{"formula": "α-cristobalite SiO₂(101) surface with 4.9 single silanol groups per nm²", "case": "band of the Si-O stretch of O bonded to Al and Si (mixed with the bend of OH bonded to Al and Si; one mode per cell) at the reacting site after the step O-SiMe3* + AlMe2(OiPr) → O-AlMe(OiPr)* + SiMe4 (earlier: SiMe3(NMe2) binds at O-H and loses NMe2 as HNMe2), in-plane cell area of 1.6 nm²", "xc": "PBEsol", "remark": "not checked against measurements; the product may have lower forms", "infrared intensity (per cell, field normal to the surface) [km/mol]": 73}
{"formula": "bare Si(001)-2×1", "case": "band of the antisymmetric Si-H stretch of SiH2 bonded to two Ge (one mode per cell) at the reacting site after the step SiH2(g) → SiH2* (at the two atoms of one dimer (bare Ge and bare Ge)), in-plane cell area of 2.4 nm²", "xc": "r2SCAN+rVV10", "remark": "not checked against measurements; the product may have lower forms", "infrared intensity (per cell, field normal to the surface) [km/mol]": 0.0}
{"formula": "bare β-Si3N4(0001)", "case": "band of the rock of CH3 bonded to C (mixed with the rock of CH2 bonded to C and N; the 3rd highest in wavenumber of 3 such; one mode per cell) at the reacting site after the step Hf(NEtMe)4 → Hf(NEtMe)3* + NEtMe*, 1.5 nm² cell", "xc": "PBEsol", "remark": "not checked against measurements; the product may have lower forms; rough, from few k-points", "infrared intensity (per cell, summed over both in-plane directions) [km/mol]": 1.7}
{"formula": "amorphous InGaZnO₄ surface model (OH coverage = 6.9 nm⁻²)", "case": "band of the bend of OH bonded to Ga and In (the lower in wavenumber of 2 such; one mode per cell) at the reacting site after the step O-ZrCl3* + H2O → O-ZrCl2(OH)* + HCl (earlier: ZrCl4 binds at O-H and loses Cl as HCl), in-plane cell area of 1.2 nm²", "xc": "PBEsol", "remark": "not checked against measurements; one small patch, and a learned potential made the glass; other bonds also changed, which the equation doesn't show; the product may have lower forms", "infrared intensity (per cell, field normal to the surface) [km/mol]": 0.4}